## Pt4Ni4Ge5Si3 (space group Cm), iron substituting for nickel (next to 3 Ge and 3 Si), 1 out of 8
r2SCAN-L results
remark: doubtful: it includes the strain energy of another functional's geometry
ΔE_sub: 0.3 eV

## TaMo3ReS10, isolated sheet
r²SCAN results
electron affinity χ: 4.8 eV

## ScZrPSe (space group R3m)
HISS results
density of states within about 0.2 eV of the Fermi energy: 0.213 states/eV per atom
average Fermi velocity: 3.770 10⁵ m/s

## (101)-oriented Cu2ZrF8 surface (space group I422), 4.7 Å thick film
GGA-PBEsol results
electron affinity χ: 6.6 eV

## CoGaGe (space group Pnma), aluminum substituting for cobalt, 1 out of 8
r²SCAN results
density of states within about 0.4 eV of the Fermi energy: 0.488 states/eV per atom

## VSn3S4Te4 (space group P3m1), arsenic substituting for sulfur (site 4 of 4), 1 out of 12
rVV10 results
remark: doubtful: the cells may differ in a second way, such as a distortion that only some of them made, so their differences needn't come from the stated change
ΔE_sub: 1.4 eV

## NbSe2IBr (space group P-1), isolated sheet, 4-layer
r2SCAN-L results
electron affinity χ: 4.1 eV

## (110)-oriented Ta3Cr surface (space group P4/mmm), 8.9 Å thick film
MS0 results
density of states within about 0.2 eV of the Fermi energy: 0.915 states/eV per atom